Simulation summary

reaction H2O* + Cl* → HCl* + OH* on Mo(110) precovered with 5.3 Cl per nm², supercell area of 1.12 nm²
functional: harmonic transition-state theory on rev-vdW-DF2
remark: this method missed its lab check on clean surfaces' barriers; an adsorbed state may be short-lived; the saddle has no imaginary mode on a rigid slab; the layer rearranges into a higher form than its reference, and a lower one may exist
log10 k_b (s⁻¹ per site, unit coverages) at 300 °C: 11.0

reaction O2* → 2 O* on Ru(10-15) precovered with 2.2 tmm per nm², 1.35 nm² cell, tmm: trimethylenemethane
functional: harmonic transition-state theory on r2SCAN+rVV10//rev-vdW-DF2
remark: the same calculation in rev-vdW-DF2 missed its lab check on clean surfaces' barriers; the layer rearranges into a lower form than its reference; counts from the reactant's rearranged layer; the search may have missed a lower arrangement of the layer; no saddle was found on the path
log10 k_b (s⁻¹ per site, unit coverages) at 300 °C: -20.2